DFT results

| crystal | symmetry | functional | remark | result |
|---|---|---|---|---|
| Nb3Mo2ReAl2 | C2 | r²SCAN | - | ratio of the second-largest to the largest principal plasma energy 0.99; α_sol (flat surface) 39 %; light transmittance τv of a layer of thickness 10 nm under daylight illumination 17 %; localised surface plasmon Q factor (−ε1/ε2) for 633 nm light 0.00; reflectance at 633 nm 57 %; polarised reflectance contrast ΔR at 633 nm 3 points |
| Zr6N7 | R-3 | r²SCAN | - | ratio of the second-largest to the largest principal plasma energy 0.97; α_sol (flat surface) 50 %; light transmittance τv of a layer of thickness 200 nm under daylight illumination 3 %; localised surface plasmon Q factor (−ε1/ε2) for 555 nm light 0.00; reflectance at 555 nm 12 %; polarised reflectance contrast ΔR at 555 nm 6 points |
| Sr3FeVReO9 | P3m1 | r²SCAN | - | ratio of the second-largest to the largest principal plasma energy 0.12; α_sol (flat surface) 65 %; light transmittance τv of a layer of thickness 200 nm under daylight illumination 30 %; localised surface plasmon Q factor (−ε1/ε2) for 555 nm light 0.00; reflectance at 555 nm 7 % |
| GaSnSe | P-3m1 | r²SCAN | - | ratio of the second-largest to the largest principal plasma energy 1; α_sol (flat surface) 50 %; light transmittance τv of a layer of thickness 10 nm under daylight illumination 27 %; localised surface plasmon Q factor (−ε1/ε2) for 633 nm light 0.00; reflectance at 633 nm 51 %; polarised reflectance contrast ΔR at 633 nm 3 points |
| D03 TaW3 | - | r²SCAN | - | ratio of the second-largest to the largest principal plasma energy 1; α_sol (flat surface) 37 %; light transmittance τv of a layer of thickness 10 nm under daylight illumination 22 %; localised surface plasmon Q factor (−ε1/ε2) for 633 nm light 0.22; reflectance at 633 nm 59 %; polarised reflectance contrast ΔR at 633 nm 0 points |
| BaTi5N6 | P4/nmm | r²SCAN | - | ratio of the second-largest to the largest principal plasma energy 1; α_sol (flat surface) 51 %; light transmittance τv of a layer of thickness 10 nm under daylight illumination 63 %; localised surface plasmon Q factor (−ε1/ε2) for 633 nm light 0.33; reflectance at 633 nm 46 %; polarised reflectance contrast ΔR at 633 nm 20 points |
| Rb2K4O | P-6m2 | r²SCAN | - | ratio of the second-largest to the largest principal plasma energy 1; α_sol (flat surface) 32 %; light transmittance τv of a layer of thickness 10 nm under daylight illumination 92 %; localised surface plasmon Q factor (−ε1/ε2) for 633 nm light 1.93; reflectance at 633 nm 63 %; polarised reflectance contrast ΔR at 633 nm 4 points |
| La3Al2I4 | P3m1 | r²SCAN | - | ratio of the second-largest to the largest principal plasma energy 1; α_sol (flat surface) 71 %; light transmittance τv of a layer of thickness 200 nm under daylight illumination 0.00 %; localised surface plasmon Q factor (−ε1/ε2) for 555 nm light 0.00; reflectance at 555 nm 22 %; polarised reflectance contrast ΔR at 555 nm 1 points |
| Co3GeSi5 | Cmce | r²SCAN | - | ratio of the second-largest to the largest principal plasma energy 0.99; α_sol (flat surface) 46 %; light transmittance τv of a layer of thickness 10 nm under daylight illumination 50 %; localised surface plasmon Q factor (−ε1/ε2) for 555 nm light 0.00; reflectance at 555 nm 29 %; polarised reflectance contrast ΔR at 555 nm 1 points |
| Na3GaV2O4 | R-3m | r²SCAN | - | ratio of the second-largest to the largest principal plasma energy 0.98; α_sol (flat surface) 42 %; light transmittance τv of a layer of thickness 10 nm under daylight illumination 84 %; localised surface plasmon Q factor (−ε1/ε2) for 633 nm light 2.18; reflectance at 633 nm 62 %; mean interband contribution to Im ε between 800 and 2500 nm 9.1 |
| CoNiGa2 | Fm-3m | r2SCAN+rVV10 | - | ratio of the second-largest to the largest principal plasma energy 1; α_sol (flat surface) 44 %; light transmittance τv of a layer of thickness 10 nm under daylight illumination 31 %; localised surface plasmon Q factor (−ε1/ε2) for 633 nm light 0.00; reflectance at 633 nm 44 %; polarised reflectance contrast ΔR at 633 nm 0 points |
| CsBaTaWO6 | F-43m | r²SCAN | - | ratio of the second-largest to the largest principal plasma energy 1; α_sol (flat surface) 53 %; light transmittance τv of a layer of thickness 200 nm under daylight illumination 11 %; localised surface plasmon Q factor (−ε1/ε2) for 555 nm light 0.00; reflectance at 555 nm 7 % |
| PdAl4 | Ccce | r²SCAN | - | ratio of the second-largest to the largest principal plasma energy 0.94; α_sol (flat surface) 23 %; light transmittance τv of a layer of thickness 10 nm under daylight illumination 19 %; localised surface plasmon Q factor (−ε1/ε2) for 350 nm light 1.08; reflectance at 350 nm 70 %; polarised reflectance contrast ΔR at 350 nm 9 points |
| Li5SiSb4 | C2/m | r²SCAN | - | ratio of the second-largest to the largest principal plasma energy 0.79; α_sol (flat surface) 32 %; light transmittance τv of a layer of thickness 10 nm under daylight illumination 39 %; localised surface plasmon Q factor (−ε1/ε2) for 532 nm light 1.84; reflectance at 532 nm 61 %; polarised reflectance contrast ΔR at 532 nm 70 points |
| Ta2Zn3Al14Ge | I4/mmm | r²SCAN | - | ratio of the second-largest to the largest principal plasma energy 1; α_sol (flat surface) 22 %; light transmittance τv of a layer of thickness 10 nm under daylight illumination 13 %; localised surface plasmon Q factor (−ε1/ε2) for 633 nm light 0.68; reflectance at 633 nm 73 %; polarised reflectance contrast ΔR at 633 nm 9 points |
| ScHf3S6 | C2/m | r2SCAN+rVV10 | - | ratio of the second-largest to the largest principal plasma energy 0.95; α_sol (flat surface) 57 %; light transmittance τv of a layer of thickness 10 nm under daylight illumination 77 %; localised surface plasmon Q factor (−ε1/ε2) for 633 nm light 0.03; reflectance at 633 nm 28 %; polarised reflectance contrast ΔR at 633 nm 16 points |
| Ta3S4 | P63/m | r²SCAN | - | ratio of the second-largest to the largest principal plasma energy 0.30; α_sol (flat surface) 57 %; light transmittance τv of a layer of thickness 10 nm under daylight illumination 32 %; localised surface plasmon Q factor (−ε1/ε2) for 633 nm light 0.00; reflectance at 633 nm 44 %; polarised reflectance contrast ΔR at 633 nm 9 points |
| Ge2TeSe2 | P4/nmm | r²SCAN | - | ratio of the second-largest to the largest principal plasma energy 1; α_sol (flat surface) 45 %; light transmittance τv of a layer of thickness 10 nm under daylight illumination 12 %; localised surface plasmon Q factor (−ε1/ε2) for 633 nm light 0.00; reflectance at 633 nm 55 %; polarised reflectance contrast ΔR at 633 nm 27 points |
| U2V2C3 | C2/m | r²SCAN | - | ratio of the second-largest to the largest principal plasma energy 0.77; α_sol (flat surface) 44 %; light transmittance τv of a layer of thickness 10 nm under daylight illumination 23 %; localised surface plasmon Q factor (−ε1/ε2) for 633 nm light 0.00; reflectance at 633 nm 53 %; polarised reflectance contrast ΔR at 633 nm 4 points |
| rutile-type RhO2 | - | r²SCAN | - | ratio of the second-largest to the largest principal plasma energy 1; α_sol (flat surface) 64 %; light transmittance τv of a layer of thickness 20 nm under daylight illumination 37 % |
| La4Os6O19 | I23 | r²SCAN | only rough, in a semimetal | ratio of the second-largest to the largest principal plasma energy 0.80 |
| TiTa5C6 | C2/m | r²SCAN | - | ratio of the second-largest to the largest principal plasma energy 0.99; α_sol (flat surface) 36 %; light transmittance τv of a layer of thickness 200 nm under daylight illumination 0.00 %; localised surface plasmon Q factor (−ε1/ε2) for 555 nm light 0.25; reflectance at 555 nm 43 %; polarised reflectance contrast ΔR at 555 nm 1 points |
| K3PdAu5 | P-3m1 | r²SCAN | - | ratio of the second-largest to the largest principal plasma energy 1; α_sol (flat surface) 44 %; CIELAB a* − b* 5.0 |
| Nb4SiSb2 | I4/mcm | r²SCAN | - | ratio of the second-largest to the largest principal plasma energy 0.68; α_sol (flat surface) 46 %; light transmittance τv of a layer of thickness 10 nm under daylight illumination 20 %; localised surface plasmon Q factor (−ε1/ε2) for 532 nm light 0.00; reflectance at 532 nm 53 %; polarised reflectance contrast ΔR at 532 nm 4 points |